clean Mo(110), MoCl5 adsorbed on a full inhibitor layer of butylphosphonic acid (bound by BuPO3H2 → PC4H10O3* + ½ H2; 5.9 per nm²), less one molecule per cell,, surface cell area 1.54 nm²
functional: r²SCAN+rVV10
remark: the adsorbed precursor is ionized, so this holds only at about one per cell; the reference layer relaxed to a lower form
nearest-neighbour distance from the molecule's Cl to inhibitor H: 2.63 Å
Mo height of the precursor above the pristine layer's top heavy atom: 1.6 Å
total Bader charge of the adsorbed molecule: -0.83 e